r2SCAN run on Ga in place of Si at the interface of NiSi(100) on Si(111), 1.3×10¹⁴ per cm² (remark: an idealized interface; this method failed its lab check) finished: electron Schottky barrier height = 0.36 eV, Φ_Bp = 0.41 eV
r2SCAN with hybrid band edges run on Sn₀.₆Al₀.₄O₁.₈/4H-SiC interface (remark: a learned potential made the glass; this method failed a lab check: barrier for electrons) finished: conduction band lineup (Sn₀.₆Al₀.₄O₁.₈ measured from 4H-SiC) = -1.695 eV
r2SCAN with HSE06 band edges run on NbB₂/β-Ga₂O₃(001) (remark: this method failed its lab check) finished: n-type SBH = 0.33 eV, p-type SBH = 3.85 eV
r2SCAN run on Bi in place of Si at the interface of MoSi2(110) on Si(001), 1.12×10¹⁴ per cm² (remark: a nearly equal site gives another shift; an idealized interface; this method failed its lab check) finished: electron Schottky barrier height = 0.52 eV, Φ_Bp = 0.26 eV
r2SCAN+rVV10 with HSE06 band edges run on MgO(100) with a Pt(100) overlayer (remark: this method failed a lab check: a barrier's change between two metals on one substrate) finished: n-type SBH = 4.30 eV, p-type SBH = 2.39 eV
r2SCAN with HSE06 band edges run on IrTe2 on c-BN(110) (remark: this method failed its lab check) finished: n-type SBH = 2.99 eV, p-type SBH = 2.79 eV
r2SCAN+rVV10 with HSE06 band edges run on single-layer MoSSe (Se side down)/PtTe (remark: this method failed a lab check: a barrier's change between two contacts, against spectra) finished: n-type SBH = 1.16 eV, p-type SBH = 0.787 eV
r2SCAN+rVV10 with HSE06 band edges run on CuInO₂(011̄2) with a NiSb₂(101) overlayer (remark: this method failed a lab check: a barrier's change between two metals on one substrate) finished: n-type SBH = 0.59 eV, p-type SBH = 1.10 eV
r2SCAN with HSE06 band edges run on Be₄B/H-terminated diamond(001) (remark: this method failed its lab check) finished: n-type SBH = 4.90 eV, p-type SBH = 0.40 eV
r2SCAN+rVV10 with HSE06 band edges run on P-6m2 WN(0001) on P63/mmc MoTe2(0001) (remark: this method failed a lab check: a barrier's change between two metals on one substrate) finished: n-type SBH = 0.53 eV, p-type SBH = 0.68 eV
r2SCAN with HSE06 band edges run on Zr₃Si₂/Si(001), with interfacial Se (remark: this method failed its lab check) finished: n-type SBH = 0.20 eV, p-type SBH = 0.92 eV
r2SCAN+rVV10 with HSE06 band edges run on film of Cu(001) on NaTaO₃(001) finished: n-type SBH = 0.17 eV
r2SCAN with HSE06 band edges run on AuSn on 3C-SiC(001) (remark: this method failed its lab check) finished: n-type SBH = 0.49 eV, p-type SBH = 1.73 eV
r2SCAN with HSE06 band edges run on RhO₂/α-Ga₂O₃(112̄0) (remark: this method failed its lab check) finished: n-type SBH = 2.32 eV, p-type SBH = 2.30 eV
r2SCAN+rVV10 with HSE06 band edges run on single-layer PtSe₂/Ni(111) (remark: this method failed a lab check: a barrier's change between two contacts, against spectra) finished: n-type SBH = 1.118 eV, p-type SBH = 0.623 eV
r2SCAN+rVV10 with HSE06 band edges run on Pd(111) on Nb2O5(100) (B-type pentoxide structure) finished: n-type SBH = 0.70 eV
r2SCAN with hybrid band edges run on amorphous Sc0.5Ta0.5O1.71N0.19 on 4H-SiC (remark: a learned potential made the glass; this method failed a lab check: barrier for electrons) finished: conduction band lineup (Sc₀.₅Ta₀.₅O₁.₇₁N₀.₁₉ measured from 4H-SiC) = 0.262 eV
r2SCAN with HSE06 band edges run on Ag₃Sn/SiGe(001) (remark: this method failed its lab check) finished: n-type SBH = 0.74 eV, p-type SBH = 0.29 eV
r2SCAN with HSE06 band edges run on CrP₂/AlGaN₂(101̄0) (remark: this method failed its lab check) finished: n-type SBH = 1.63 eV, p-type SBH = 2.56 eV
r2SCAN+rVV10 with HSE06 band edges run on SrGa₄O₇(100) with a SrAg₅(101̄0) overlayer (remark: this method failed a lab check: a barrier's change between two metals on one substrate) finished: n-type SBH = 0.99 eV, p-type SBH = 3.38 eV
r2SCAN with HSE06 band edges run on Ni₂B/β-Ga₂O₃(001) (remark: this method failed its lab check) finished: n-type SBH = 0.64 eV, p-type SBH = 3.55 eV
r2SCAN+rVV10 with HSE06 band edges run on BaSi₂O₅(100) with a Na(110) overlayer (remark: this method failed a lab check: a barrier's change between two metals on one substrate) finished: n-type SBH = 1.28 eV, p-type SBH = 5.40 eV
r2SCAN with HSE06 band edges run on TiPt3 on InGaAs2(001) (remark: this method failed its lab check) finished: n-type SBH = 0.01 eV, p-type SBH = 0.50 eV
r2SCAN with HSE06 band edges run on Re2P on CdSe(0001) (remark: this method failed its lab check) finished: n-type SBH = 0.01 eV, p-type SBH = 1.41 eV
r2SCAN+rVV10 with HSE06 band edges run on MgGeP₂(110) with a LaRh(010) overlayer (remark: this method failed a lab check: a barrier's change between two metals on one substrate) finished: n-type SBH = 0.84 eV, p-type SBH = 1.25 eV
r2SCAN+rVV10 with HSE06 band edges run on TeO₃(0001) with a BaMoO₃(111) overlayer (remark: this method failed a lab check: a barrier's change between two metals on one substrate) finished: n-type SBH = -0.33 eV, p-type SBH = 3.48 eV
r2SCAN with HSE06 band edges run on PtGe2 on ZnO(000-1) (remark: this method failed its lab check) finished: n-type SBH = 0.15 eV, p-type SBH = 2.35 eV
r2SCAN with HSE06 band edges run on TiB on InGaP2(001) (remark: this method failed its lab check) finished: n-type SBH = 0.68 eV, p-type SBH = 1.06 eV
r2SCAN with HSE06 band edges run on Ru2Si on Si(001), with segregated Bi (remark: this method failed its lab check) finished: n-type SBH = 0.43 eV, p-type SBH = 0.69 eV
r2SCAN+rVV10 with HSE06 band edges run on Rh₂O₃(100) with a ZrRu(100) overlayer (remark: this method failed a lab check: a barrier's change between two metals on one substrate) finished: n-type SBH = 0.79 eV, p-type SBH = 1.77 eV
r2SCAN+rVV10 with HSE06 band edges run on Sc(0001) on LaPO4(010) (monazite structure) finished: n-type SBH = 2.11 eV
r2SCAN+rVV10 with HSE06 band edges run on Cmcm HfGe2(021) on I-43d Th3Sb4(110) (remark: this method failed a lab check: a barrier's change between two metals on one substrate) finished: n-type SBH = -0.13 eV, p-type SBH = 0.27 eV